Calculated properties

formula  system  theory  remark  minimum energy thermochemically required for the reaction at 0 K [eV]
the gas-phase dissociative ionization e⁻ + AlBr3(py) → AlBr2(py) + Br⁺ + 2 e⁻  py: pyridine  B2GP-PLYP-D3(BJ)//ωB97X-D3(BJ)  not checked against measurements  16.25